Se$_3$Cl$_2$ (P2$_1$/c) | LDA | V/N 23.5 Å³ per atom
HfZr$_2$SnSe$_8$ (Cm) | PBE+D3(BJ) | formation energy per atom -1.07 eV atom⁻¹
ordered In$_{0.5}$Al$_{0.5}$As$_{0.25}$Sb$_{0.75}$ (Imm2), P = 0.5 GPa | r2SCAN+SOC | average DOS within approximately ±0.2 eV of the Fermi level 0.426 states/eV per atom
AlMo$_3$ (R$\bar{3}$m) | PBE | average DOS within approximately ±0.2 eV of the Fermi level 0.827 states/eV per atom | Fermi velocity averaged over the Fermi surface 4.274 10⁵ m/s
Pt$_2$Pd$_4$GeSi$_2$ (Amm2), ε_[001] = +0.8%, uniaxial | r2SCAN | average DOS within approximately ±0.2 eV of the Fermi level 0.200 states/eV per atom
GaAl7 (P4/mmm) | optB86b-vdW (remark: doubtful) | average DOS within approximately ±0.2 eV of the Fermi level 0.374 states/eV per atom
K$_2$ZrO$_3$ (Pnma), applied [001]–[010] shear of +4.5% | r2SCAN | mean NN distance 2.219 Å | distance from oxygen to the closest atom in its first coordination shell 1.910 Å | first-shell O bond distance (max.) 2.112 Å
CdMnTe$_2$ (Cm), +0.75% (001) biaxial strain | PBEsol | highest spin magnetic moment among all atomic sites 4.128 μB | energy difference ΔE with respect to the unstrained lattice 0.698 meV/atom | mean in-plane normal stress in the tension-positive convention 0.491 GPa
NdFeSi (P4/nmm), -3% (001) biaxial strain | MACE-MPA-0 (machine-learned potential) | V/N 18.9 Å³ per atom
ScY (P-6m2) | PBE | average DOS within approximately ±0.2 eV of the Fermi level 1.855 states/eV per atom | Fermi velocity averaged over the Fermi surface 2.633 10⁵ m/s
Cu$_2$O (Pn$\bar{3}$m), +3% [111] uniaxial strain, lateral dimensions fixed | PET-OMat-S (machine-learned potential) | energy difference ΔE with respect to the unstrained lattice 3.530 meV/atom | tension-positive uniaxial stress 2.738 GPa
ordered Zr$_{0.5}$Ti$_{0.5}$MoSi$_2$ (Pmm2) | PBE | average DOS within approximately ±0.2 eV of the Fermi level 0.648 states/eV per atom
α-Ta$_2$C, (0001) biaxial strain, ε$_∥$ = -1.5%, ε$_⊥$ = 0 | revPBE | energy difference ΔE with respect to the unstrained lattice 12.79 meV/atom | mean in-plane normal stress in the tension-positive convention -9.954 GPa
CaCN2 (R-3m), -1% biaxial strain in the (0001) plane | PBEsol | effective mass of electrons 0.60 m_0
ordered W$_{0.75}$Mo$_{0.25}$Se$_2$ (Pmm2), ε_[100] = +1.6%, uniaxial | rev-vdW-DF2 | m$_h$* (harmonic average over directions) 0.897 m_0 | energy difference ΔE with respect to the unstrained lattice 2.635 meV/atom | tension-positive uniaxial stress 2.625 GPa
ordered Sn$_{0.5}$Ge$_{0.5}$S$_{0.25}$Se$_{0.75}$ (Pm), ε_[100] = -2.4%, uniaxial | rev-vdW-DF2 | first-shell Ge bond distance (max.) 2.663 Å | mean transverse strain ε$_{trans}$ 0.717 %